When weberite-type Gd3NbO7 in No. 63 is calculated with r2SCAN meta-GGA, the bulk modulus is 146 GPa.

When Mg4Ag in No. 139 is calculated with r2SCAN meta-GGA, the mean Bader charge (Mg) is 0.56 e and the mean Bader charge (Ag) is -2.23 e.

When Cu2VO3(AsO4) in No. 8 is calculated with r2SCAN+U, the electrons per atom (filled shells, As 4p) is 1.1, the band centre from the valence band top (filled shells, As 4p) is -4.88 eV, the electrons per atom (filled shells, O 2p) is 5.0 and the band centre from the valence band top (filled shells, O 2p) is -2.58 eV.

When BaTeO3 in No. 62 is calculated with r2SCAN meta-GGA, the field gradient Vzz (Ba) is 7.92 ×10²¹ V/m², the field gradient's asymmetry (Ba) is 0.46, the quadrupole coupling size (Ba) is 45.2 MHz, the highest NQR line (Ba) is 23.4 MHz, the field gradient Vzz (Te) is -42.5 ×10²¹ V/m² and the field gradient's asymmetry (Te) is 0.12.

When the Mössbauer hyperfine parameters of 119Sn in La2Ni4CuSn3 in No. 115 is calculated with r2SCAN meta-GGA, the mean isomer shift against CaSnO3 or SnO2 is 1.71 mm/s.

When Mg2Zr4Ti in No. 65 is calculated with r2SCAN meta-GGA, the density is 4.78 g/cm³.

When LaPtP in No. 194 is calculated with r2SCAN meta-GGA, the shear modulus is 49.3 GPa, the Young's modulus is 131 GPa, the Poisson ratio is 0.32, the density is 9.52 g/cm³, the hydrostatic bulk modulus is 120 GPa and the universal anisotropy index is 0.12.

When La2MgIr2Al in No. 72 is calculated with r2SCAN meta-GGA, the plasma frequency is 3.49 eV, the rms Fermi velocity is 4.10 ×10⁵ m/s, the resistivity times mean free path is 17.6 ×10⁻¹⁶ Ω m², the lowest plasma frequency is 2.00 eV, the highest plasma frequency is 4.10 eV and the resistivity times mean free path along best axis is 12.9 ×10⁻¹⁶ Ω m².

We ran r2SCAN meta-GGA on RbK2TbV2O8 in No. 164 and found that its mean Bader basin volume (Rb) is 26.5 Å³, its mean Bader basin volume (K) is 19.1 Å³, its mean Bader basin volume (Tb) is 13.9 Å³, its mean Bader basin volume (V) is 7.5 Å³ and its mean Bader basin volume (O) is 17.6 Å³.

We ran r2SCAN meta-GGA on ordered Mg0.5Hg0.5S in No. 166 and found that its nearest neighbours (Hg–S) is 2.31 Å and its nearest neighbours (Mg–S) is 2.61 Å.

When La3Au2Sn2 in No. 12 is calculated with r2SCAN meta-GGA, the interband ε2 (0.5 eV) is 48, the interband ε2 (0.75 eV) is 38, the interband ε2 (1 eV) is 26, the interband ε2 (1.25 eV) is 19, the interband ε2 (1.5 eV) is 19 and the interband ε2 (2 eV) is 14.

We ran r2SCAN meta-GGA on Pt3AuO6 in No. 65 and found that its absorption of a small sphere in water (400 to 700 nm) is 11 μm²/μm³ and its absorption of a small sphere in water (700 to 1350 nm) is 2.7 μm²/μm³.